Within r2SCAN on HSE06 geometries, an Os-on-Ti substitution in rutile (TiO₂) (charge +1, spin 3/2, about D2h symmetry, nucleus: Ti with 6 O at 1.91 to 2.01 Å, 3.6 Å from the atom with the most spin, mean of 4 alike) (remark: hardly checked against measurements for such a metal; in a test radical the isotropic part was over 25% off the all-electron value) is found to have a ⁴⁷Ti Fermi contact term a_iso of -0.33 MHz and a dipolar hyperfine constant T for ⁴⁷Ti (A∥ = a_iso + 2T) of -0.20 MHz.
A Si-on-Al substitution next to a Ti-on-Al substitution in Al1 N1 (charge +1, spin 1/2, about C1 symmetry, nucleus: Ti with 4 N at 1.95 to 2.06 Å, part of the defect and with the most spin) was studied in PBEsol on HSE06 geometries (remark: transition-metal guests' couplings missed their lab check; much of the isotropic part may be the PAW potential's error; the orbital term is left out, and may be large), where its ⁴⁷Ti Fermi contact term a_iso equals 25.6 MHz.
Within r2SCAN on HSE06 geometries, a Pt-on-Ti substitution in tetragonal SrTiO₃ (charge -1, spin 1/2, about C1 symmetry, nucleus: Ti with 6 O at 1.81 to 2.06 Å, 3.94 Å from the atom with the most spin) (remark: hardly checked against measurements for such a metal; some of the distortion may be the host's own; in a test radical the isotropic part was over 25% off the all-electron value) is found to have a ⁴⁷Ti Fermi contact term a_iso of -8.98 MHz and a dipolar hyperfine constant T for ⁴⁷Ti (A∥ = a_iso + 2T) of -1.93 MHz.
A F-on-O substitution next to a Ti-on-Hf substitution in zircon-type HfSiO₄ (charge 0, spin 1/2, about Cs symmetry, nucleus: Ti with 7 O at 2.01 to 2.33 Å, part of the defect and with the most spin) was studied in DD-PBE0 on HSE06 geometries (remark: transition-metal guests' couplings missed their lab check; much of the isotropic part may be the PAW potential's error; the orbital term is left out, and may be large), where its ⁴⁷Ti Fermi contact term a_iso equals 46.2 MHz.
A Ti-on-Hf substitution next to an O interstitial in baddeleyite-type HfO₂ (charge +1, spin 1/2, about C1 symmetry, nucleus: Ti with 7 O at 1.88 to 2.28 Å, part of the defect, 2.96 Å from the atom with the most spin) was studied in PBEsol on HSE06 geometries (remark: transition-metal guests' couplings missed their lab check), where its ⁴⁷Ti Fermi contact term a_iso equals 0.32 MHz and its dipolar hyperfine constant T for ⁴⁷Ti (A∥ = a_iso + 2T) equals 0.08 MHz.
Within DD-PBE0 on HSE06 geometries, a Ca-on-Ga substitution next to a Ti-on-Ga substitution in β-Ga₂O₃ (charge +1, spin 1/2, on the Ga site with 6 O at a mean 2.00 Å and the Ga site with 6 O at a mean 2.00 Å, about C1 symmetry, nucleus: Ti with 6 O at 1.81 to 2.11 Å, part of the defect, 5.12 Å from the atom with the most spin) (remark: transition-metal guests' couplings missed their lab check) is found to have a ⁴⁷Ti Fermi contact term a_iso of 0.01 MHz and a dipolar hyperfine constant T for ⁴⁷Ti (A∥ = a_iso + 2T) of -0.03 MHz.
A B-on-Si substitution next to a Ti-on-Si substitution in β-Si₃N₄ (charge 0, spin 1/2, about Cs symmetry, nucleus: Ti with 4 N at 1.86 to 1.96 Å, part of the defect, 1.96 Å from the atom with the most spin) was studied in DD-PBE0 on HSE06 geometries (remark: transition-metal guests' couplings missed their lab check), where its ⁴⁷Ti Fermi contact term a_iso equals 6.12 MHz and its dipolar hyperfine constant T for ⁴⁷Ti (A∥ = a_iso + 2T) equals -1.14 MHz.
A F-on-O substitution next to a Ti-on-Hf substitution in Hf1 O4 Zr1 (Pc, monoclinic) (polar orthorhombic phase, Hf and Zr in alternate (001) planes, charge 0, spin 1/2, on the O site with 2 Hf and 1 Zr at a mean 2.11 Å, about C1 symmetry, nucleus: Ti with 6 O at 2.02 to 2.43 Å and 1 F at 2.15 Å, part of the defect and with the most spin) was studied in HSE (remark: transition-metal guests' couplings missed their lab check; much of the isotropic part may be the PAW potential's error; the orbital term is left out, and may be large), where its ⁴⁷Ti Fermi contact term a_iso equals 46.7 MHz.